Computed values

Q: What does rev-vdW-DF2 give for a subsurface C interstitial in Al<sub>3</sub>Sc(111) (Al/Sc termination) (1.1 C atoms/nm², most stable site up to 2.15 Å deep)?
A: The height of C above the clean surface's top atoms is -1.30 Å, the distance from C to the nearest Al is 2.06 Å, the distance from C to the nearest Sc is 2.13 Å and the Bader charge of C is -2.94 e.

Q: What does TASK on r²SCAN geometries give for 4H-SiC:P (P63mc, 0.781% of C sites, [P] = 3.8×10²⁰ cm⁻³) (periodic array of neutral dopants, site beside 4 Si (quasi-cubic), at the undoped r2SCAN lattice, site symmetry 3m, no spin-orbit coupling) (remark: not checked against measurements; another form is close in energy, and other methods may prefer it)?
A: The Fermi level above the conduction band edge (undoped host with as many electrons in rigid bands) is 0.245 eV and the density of states at the Fermi level (undoped host with as many electrons in rigid bands) is 3e+21 per eV per cm³.

Task: estimate the HSE06 on r²SCAN geometries result for an O atom (bonded to 3 In; 2.75 Å from the defect) at an O vacancy (charge +2; the missing O was bonded to 4 In; nearest metals In at 2.1 Å, In at 2.5 Å, In at 2.6 Å, In at 2.7 Å and Zn at 3.6 Å) in a-InGaZnO (In:Ga:Zn = 2:1:1) (remark: such values missed their lab check; a learned potential made the glass).
Answer: quadrupole coupling C_Q of ¹⁷O 5.93 MHz

Task: estimate the r2SCAN meta-GGA result for an O atom (bonded to 1 In, 1 Ga and 2 Zn; 2.97 Å from the defect) at an O vacancy (charge 0; the missing O was bonded to 3 In and 1 Zn; nearest metals Zn at 1.6 Å, In at 2.0 Å, In at 2.3 Å, In at 2.5 Å and Zn at 3.0 Å) in amorphous-phase InGaZnO<sub>4</sub> (remark: such values missed their lab check; a learned potential made the glass).
Answer: quadrupole coupling C_Q of ¹⁷O 3.95 MHz and field-gradient asymmetry η 0.41

Q: What does r2SCAN meta-GGA give for oxygen interstitial in a-In<sub>2</sub>O<sub>3</sub> (at a site where it rests at charge 0 as a peroxide ion, with O bonded to In at 2.22 Å, In at 2.28 Å, In at 2.34 Å, and O bonded to In at 2.15 Å, In at 2.51 Å) (remark: a learned potential made the glass; not checked against measurements, and a related check on crystals missed; a single hole may be bound too weakly; one site in one model)?
A: The effective correlation energy U is -0.34 eV.

Task: estimate the r2SCAN meta-GGA result for Mo (bcc) sigma-5 (210)[001] symmetric tilt boundary containing Ta (one solute atom per 0.89 nm²) (remark: not checked against measurements).
Answer: free-surface segregation energy from a substitutional site in bulk Mo (negative if bound) (solute at its most stable site on either fracture surface) -0.02 eV

Q: What does r²SCAN+rVV10 give for MoF6 adsorbed on bare θ-TaN(0001), ending in Ta (coverage 1.12 per nm², reacted: split into MoF4 (on Ta) and 2 × F (on Ta), 2 Mo-F bonds opened) (remark: this method missed its lab check; the surface is metastable, as it has a lower form; other products may be lower)?
A: The reactive adsorption energy from the gas (negative if exothermic) is -7.39 eV.

Q: What does rev-vdW-DF2 give for the (011) surface of orthorhombic Ni<sub>2</sub>Si (#62) (outer planes as cut: Si2/Ni2/Ni2/Ni2 at depths of 0.0/0.2/1.0/1.4 Å, axes: 5.0 × 3.7 × 7.0 Å) (remark: not checked against measurements)?
A: The surface energy is 2.4 J/m2.

Task: estimate the HSE06 hybrid DFT result for Ge replacing N (GeN) in β-Si<sub>3</sub>N<sub>4</sub> (charge 0, spin 1/2, on the N site with 3 Si at a mean 1.73 Å, about C3h symmetry, nucleus: N with 3 Si at 1.71 to 1.74 Å, 3.04 Å from the atom with the most spin, mean of 6 alike) (remark: this charge is never the stable one).
Answer: isotropic ¹⁴N hyperfine coupling a 5.51 MHz, axial ¹⁴N hyperfine coupling b (A∥ = a + 2b) 0.82 MHz, quadrupole coupling eQVzz/h of ¹⁴N -2.20 MHz, field-gradient asymmetry η 0.34, net spin on the atom (in its Voronoi cell) 0.017 electrons and net s spin on the atom (in its PAW sphere) 0.002 electrons

Task: estimate the PBEsol on HSE06 geometries result for the Mg–P complex (MgSi–PSi) in quartz (SiO<sub>2</sub>) (#154) (charge 0, spin 1/2, about C1 symmetry, nucleus: O with 2 Si at 1.60 to 1.62 Å, 2.57 Å from the atom with the most spin) (remark: HSE06, which gave the structure, may spread the hole too far).
Answer: isotropic ¹⁷O hyperfine coupling a -0.66 MHz, axial ¹⁷O hyperfine coupling b (A∥ = a + 2b) -10.4 MHz, quadrupole coupling eQVzz/h of ¹⁷O -4.95 MHz and net spin on the atom (in its Voronoi cell) 0.061 electrons

Q: What does B3LYP-D4/C-PCM give for the third transition state in the aqueous cleavage of the Si-H bond of Si(GeH3)F2-H (a cluster model of SiGe) by F⁻ (3 further explicit waters, etchant at 1 mol/L, associative path; at this point: Si-F forms)?
A: The Si-H distance (bond to the leaving group) is 1.487 Å, the magnitude of the imaginary frequency is 135 cm-1, the Si-F distance (forming bond) is 2.408 Å and the angle between the forming bond and the bond to the leaving group is 173 degrees.

Task: estimate the HSE06 hybrid DFT result for polar orthorhombic (Pca21) ZrO2 with Sm on 6.25% of the cation sites and compensating vacancies on 1.56% of the O sites (stress-free, one quasi-random Zr30Sm2O63 cell, single domain, axis 1 the long one and 3 along the polarization as counted from fluorite) (remark: not checked against measurements).
Answer: elastic constant C44 83 GPa, elastic constant C55 69 GPa and elastic constant C66 105 GPa